Computed values

Task: estimate the r²SCAN+rVV10 result for InTaO₄(110) on a LuNiSb(110) substrate.
Answer: work of separation W_sep 2.03 J/m2, shortest nearest-neighbour distance across the interface 2.07 Å and interface dipole Δ -0.02 eV

Task: estimate the r²SCAN+rVV10 result for Fm-3m PbSe(110) on I41/a NbO2(100).
Answer: work of separation W_sep 0.67 J/m2, shortest nearest-neighbour distance across the interface 2.40 Å and interface dipole Δ -0.11 eV

Task: estimate the r²SCAN+rVV10 result for Au(001) on top of Mo-ended A15-type Mo₃Si(001).
Answer: work of separation W_sep 3.36 J/m2, adhesion energy Wad (capped at twice the metal's surface energy) 2.79 J/m2, wetting angle 0 deg and interfacial separation 1.33 Å

Task: estimate the r²SCAN+rVV10 result for RbPrSe₂(101̄1) on an AuBr(001) substrate.
Answer: work of separation W_sep 0.20 J/m2, shortest nearest-neighbour distance across the interface 3.30 Å and interface dipole Δ -0.46 eV